DFT results

With r2SCAN, we obtain for Cu$_3$Al in P3m1 an atomic volume of 12 Å^3/atom.

Calculations on LaSn$_2$O$_6$ in I$\bar{4}$2m with LDA yield an atomic volume of 14 Å^3/atom.

With PET-MAD-S 1.6 (machine-learned potential), we obtain for BaPdP in I4$_1$md an atomic volume of 24 Å^3/atom.

With PBEsol, we obtain for ScAgZn$_2$ in Fm$\bar{3}$m an atomic volume of 16 Å^3/atom.

Calculations on HfVS$_2$Se$_2$ in C2/m with rVV10 yield an atomic volume of 22 Å^3/atom.

Calculations on TaCo2Al in Fm-3m with MACE-MPA-0 (machine-learned potential) yield an atomic volume of 13 Å^3/atom.

Calculations on Mg$_4$Rh$_2$Ag$_3$ in P$\bar{3}$m1 with PET-OMAD-S (machine-learned potential) yield an atomic volume of 16 Å^3/atom.

Calculations on BeHg$_2$ZnSeTe$_3$ in Pm with HSE06 yield an atomic volume of 29 Å^3/atom.

With r2SCAN+D3(BJ), we obtain for CdHgV2O6 in P1 an atomic volume of 15 Å^3/atom.

With r2SCAN, we obtain for MgCoB in P4/nmm an atomic volume of 12 Å^3/atom.

Calculations on La$_2$CoAg in P2$_1$/m with PET-OMat-S (machine-learned potential) (remark: doubtful: it relaxed to a cell whose proportions differ from the given one's by over 8%) yield an atomic volume of 26 Å^3/atom.

Calculations on TiAlNb2C4 in C2/m with r2SCAN yield an atomic volume of 11 Å^3/atom.

With MACE-MPA-0 (machine-learned potential), we obtain for IrRh₈RuV₂ in C2/m an atomic volume of 14 Å^3/atom.

Calculations on Mg$_8$Ga in I4/mmm with MACE-MPA-0 (machine-learned potential) yield an atomic volume of 22 Å^3/atom.

With r2SCAN, we obtain for RhTeS$_2$ in R$\bar{3}$m an atomic volume of 21 Å^3/atom.

With PBEsol, we obtain for ScZrTiNbC$_4$ in Imma an atomic volume of 11 Å^3/atom.